{"formula": "interfacial As-vacancy–2F complex at the Al2O3/GaAs(001) interface with Ga termination", "case": "GaAs side, 1.7 Å from interface 1, i.e. the upper (001) face of GaAs with cation termination meeting Al2O3", "xc": "HSE06", "remark": "one site in one model; a metastable level; this method missed its lab check", "ε(+1/0) − E_VBM, GaAs [eV]": 0.95, "ε(0/-1) − E_VBM, GaAs [eV]": 0.67}